{"compound": "MgLa2GeO6", "space_group": "R-3", "system": "Cu substituting for Mg, 1 in 4", "method": "DSH", "computed highest occupied to lowest unoccupied eigenvalue gap [eV]": 6.883, "net spin magnetic moment per cell [μB]": 1, "highest spin moment of any atom [μB]": 0.906}
{"compound": "Mg4Ir2GeSi", "space_group": "P-6m2", "method": "DFT (LDA)", "electronic DOS in a window of about ±0.4 eV centered on the Fermi energy [states/eV per atom]": 0.274}
{"compound": "Ba4RhAs", "space_group": "P-1, no. 2", "method": "DFT (PBEsol)", "remark": "doubtful", "unit-cell edge length c [Å]": 8.055}
{"compound": "Ti3Ir", "space_group": "Fm-3m, no. 225", "system": "(110) slab, 6.6 Å thick film", "method": "rMS-RPBEl", "remark": "doubtful: it includes the strain energy of another functional's geometry", "surface energy per unit area [J m⁻²]": 2.05}
{"compound": "ordered La4PtSeTe0.5S1.5", "space_group": "C2/m, no. 12", "method": "PET-MAD-S 1.6 (machine-learned potential)", "transverse acoustic velocity vT in polycrystalline form [km s⁻¹]": 2.162, "ΘD (elastic) [K]": 236.8}
{"compound": "HfTiSb", "space_group": "P4/nmm, no. 129", "system": "neutral antisite Hf on the Sb sublattice, calculated in a cell of 24 atoms", "method": "DFT (r2SCAN)", "mean radial displacement of the defect's first coordination shell (positive outward) [Å]": -0.015, "maximum atomic displacement in the host lattice [Å]": 0.047}
{"compound": "Na2SnBr4", "space_group": "Cmmm, no. 65", "system": "neutral Br monovacancy (5-fold site), 28 atoms per supercell, pure elements as reference", "method": "DFT (PBEsol)", "E_form [eV]": 3.31}
{"compound": "ordered Cd0.8Zn0.2Se", "space_group": "R3m, no. 160", "method": "r2SCAN+D3(BJ)", "hole eff. mass (directional harmonic avg.) [m₀]": 0.252}
{"compound": "VWRu2Ni4Si10", "space_group": "C2, no. 5", "method": "DFT (PBEsol)", "ΔEf [eV atom⁻¹]": -0.38}
{"compound": "Pd3Sn2S2", "space_group": "I2_13, no. 199", "system": "Te substituting for S, substitution level 1/8", "method": "DFT (r2SCAN)", "cell parameter a [Å]": 8.306, "mean dopant-site bond length (CN = 3) [Å]": 2.584, "ΔV/V (per-atom volumes) [%]": 3.023}
{"compound": "H2P2ZrO6", "system": "F substituting for O in a sheet, 1 in 18", "method": "DFT (r2SCAN)", "ΔE_sub [eV]": 2.62}
{"compound": "SrTl", "space_group": "Pm-3m, no. 221", "system": "(110) slab, 14.2 Å thick film", "method": "DFT (PBEsol)", "electronic DOS in a window of about ±0.2 eV centered on the Fermi energy [states/eV per atom]": 0.612}
{"compound": "ordered Hf2.5Ti1.5Mo3", "space_group": "Pm, no. 6", "method": "hybrid DFT (HSE06)", "remark": "doubtful: it includes the strain energy of another functional's geometry", "ΔH_mix relative to Ti4Mo3 (R-3m) and Hf4Mo3 (R-3m) [meV atom⁻¹]": 11.44}
{"compound": "CoNi4Cu", "space_group": "P4/mmm, no. 123", "method": "DFT (PBEsol)", "ΔEf [eV atom⁻¹]": 0.01}
{"compound": "TaMo", "space_group": "P4mm, no. 99", "system": "neutral N interstitial, calculated in a cell of 24 atoms", "method": "r2SCAN+SOC", "electronic DOS in a window of about ±0.4 eV centered on the Fermi energy [states/eV per atom]": 0.524}
{"compound": "K2S3", "space_group": "Cmc2_1, no. 36", "system": "(100) slab, 14.3 Å thick film", "method": "hybrid DFT (HSE06)", "mean nearest-neighbour (NN) spacing [Å]": 2.502, "extent of the slab's atomic coordinates along the surface normal [Å]": 14.06, "min. internuclear distance [Å]": 2.052}
{"compound": "MgCd2SSe2", "space_group": "Cmc2_1, no. 36", "system": "(010) slab, 3.6 Å thick film", "method": "DFT (PBEsol)", "E_vac − E_CBM [eV]": 3.58}
{"compound": "PbFe2SnO6", "space_group": "Pmn2_1, no. 31", "method": "rMS-RPBEl", "remark": "not the ground state", "electronic DOS in a window of about ±0.4 eV centered on the Fermi energy [states/eV per atom]": 0.357, "spin polarization ratio near the Fermi energy [%]": -33.72, "highest spin moment of any atom [μB]": 3.329}
{"compound": "Cd2OS", "space_group": "Pnma, no. 62", "system": "Hg substituting for Cd (4-fold site), substitution level 1/16", "method": "r2SCAN+D4", "ΔE_sub [eV]": 1.46}
{"compound": "TaNiSi", "space_group": "R-3m, no. 166", "method": "MACE-MPA-0 (machine-learned potential)", "bulk modulus B0 [GPa]": 172}
{"compound": "WSTe", "space_group": "F-43m, no. 216", "system": "As substituting for S, substitution level 1/16", "method": "DFT (LDA)", "remark": "doubtful: it includes the strain energy of another functional's geometry", "ΔE_sub [eV]": 1.76}
{"compound": "RuGeSi", "space_group": "P4/nmm, no. 129", "method": "rev-vdW-DF2", "electronic DOS in a window of about ±0.2 eV centered on the Fermi energy [states/eV per atom]": 0.283}
{"compound": "2H-TaS2", "system": "Pb substituting for Ta, substitution level 1/8", "method": "r2SCAN+D3(BJ)", "cell parameter a [Å]": 3.389, "unit-cell edge length c [Å]": 12.14, "mean dopant-site bond length (CN = 6) [Å]": 2.677, "ΔV/V (per-atom volumes) [%]": 4.601}
{"compound": "MgPd3Cu2", "system": "(10-10) film, about 7 Å thick ({211} on the underlying cubic axes), with Ag for the outermost Cu", "method": "DFT (PBEsol)", "electronic DOS in a window of about ±0.2 eV centered on the Fermi energy [states/eV per atom]": 0.302}
{"compound": "BaCaCdAsBi", "space_group": "Cmc21", "system": "(100) surface, 9.1 Å film", "method": "DFT (r2SCAN)", "E_vac − E_CBM [eV]": 2.88}
{"compound": "YHBrI", "space_group": "P-3m1, no. 164", "system": "freestanding sheet, 1L nanosheet", "method": "rVV10", "energy of cleavage [J m⁻²]": 0.30}
{"compound": "Sr2Pd3Au3Ga2", "space_group": "C2/m, no. 12", "method": "MACE-MPA-0 (machine-learned potential)", "bulk modulus B0 [GPa]": 68}
{"compound": "Hf4Zr2C3N3", "space_group": "Pmm2, no. 25", "system": "neutral Hf monovacancy (site 1 of 4), calculated in a cell of 24 atoms", "method": "r2SCAN+SOC", "electronic DOS in a window of about ±0.4 eV centered on the Fermi energy [states/eV per atom]": 0.152}
{"compound": "NbRu3Si2", "space_group": "P4/mmm", "system": "W substituting for Nb, 1 in 4", "method": "DFT (PBEsol)", "electronic DOS in a window of about ±0.4 eV centered on the Fermi energy [states/eV per atom]": 0.530}
{"compound": "Ag2SiTe3", "space_group": "P2_1/c, no. 14", "system": "(010) slab, 7.3 Å thick film", "method": "hybrid DFT (HSE06)", "computed minimum direct band gap [eV]": 1.045}
{"compound": "elpasolite Cs2AgBiCl6", "system": "Pb substituting for Ag, substitution level 1/4", "method": "DFT (PBEsol)", "remark": "doubtful", "ΔE_sub [eV]": 0.40}
{"compound": "NbWMoCo5", "space_group": "Amm2, no. 38", "system": "neutral Nb monovacancy, calculated in a cell of 32 atoms", "method": "hybrid DFT (HSE06)", "electronic DOS in a window of about ±0.4 eV centered on the Fermi energy [states/eV per atom]": 0.497, "spin polarization ratio near the Fermi energy [%]": -2.14, "net spin magnetic moment per cell [μB]": 30.59, "highest spin moment of any atom [μB]": 1.914}